First-principles data

alpha-NaFeO2-type LiNiO₂ by PBE -> near-Fermi-level density of states (DOS, window half-width ≈ 0.4 eV) 0.521 states/eV per atom, spin polarization near the Fermi level 96.37 %, largest single-site spin moment (m_max) 0.771 μ_B
GaB₅N₃P₃ (P3m1, #156) by GFN1-xTB (tight binding) -> near-Fermi-level density of states (DOS, window half-width ≈ 0.4 eV) 0.094 states/eV per atom
MgCuO₂ (Cm, #8) by rev-vdW-DF2 -> near-Fermi-level density of states (DOS, window half-width ≈ 0.4 eV) 0.418 states/eV per atom, spin polarization near the Fermi level -54.47 %, largest single-site spin moment (m_max) 0.580 μ_B
NiFeTiO₅ (Amm2, #38) by PBEsol -> near-Fermi-level density of states (DOS, window half-width ≈ 0.4 eV) 0.520 states/eV per atom, largest single-site spin moment (m_max) 1.126 μ_B
Nb₇Co₆ (R3̄m, #166), biaxially strained by -0.75% in the (0001) plane by r2SCAN -> near-Fermi-level density of states (DOS, window half-width ≈ 0.4 eV) 1.030 states/eV per atom
RuCo₂PdSi₈ (P4/mmm, #123) by PBEsol -> near-Fermi-level density of states (DOS, window half-width ≈ 0.4 eV) 0.329 states/eV per atom
Nb₂MoWFe₈ (P3m1, #156), fixed Hf₂MoWFe₈ cell by PBEsol (remark: doubtful) -> near-Fermi-level density of states (DOS, window half-width ≈ 0.4 eV) 1.234 states/eV per atom, spin polarization near the Fermi level 6.77 %, largest single-site spin moment (m_max) 1.317 μ_B
La2Ag3Pd3Al4 (Amm2), -2.4% biaxial strain in the (100) plane by r2SCAN -> near-Fermi-level density of states (DOS, window half-width ≈ 0.4 eV) 0.462 states/eV per atom, strain energy 12.05 meV/atom, average in-plane stress (tensile positive) -4.405 GPa